First-principles data

crystal & system & theory & remark & lower limit of log_10[R$_{uptake}$(Cu(111))/R$_{uptake}$(SiOCH)] at 150 °C & lower limit of log_10[R$_{uptake}$(Cu(111))/R$_{uptake}$(SiOCH)] at 250 °C & upper limit of log10 of the uptake rate on Cu(111) over that on SiOCH at 150 °C & upper limit of log10 of the uptake rate on Cu(111) over that on SiOCH at 250 °C \\
\hline
bare Cu(111) vs. methylated a-SiO$_{2}$ as a SiOCH model (2.8 nm⁻² Si-CH$_{3}$, 1.4 nm⁻² OH) & initial uptake of pentakis(dimethylamido)tantalum after the inhibitor butanethiol (100 Pa; a layer with a one-molecule gap in each cell wherever it stays), partial pressure of the precursor: 10 Pa & transition-state theory on optB88-vdW//r²SCAN+rVV10 (no better than guessing on published processes) & r2SCAN+rVV10 missed its lab check on sticking probabilities; first steps on ideal surfaces, not a film's selectivity; one patch of a glass that a learned potential made; the limits are for a further step that takes 1 s or no time; the slab may have a lower form; this approach missed its lab check on selectivity; uptake on Cu(111) is rough & -32.5 & -27.4 & -24.1 & -20.6 \\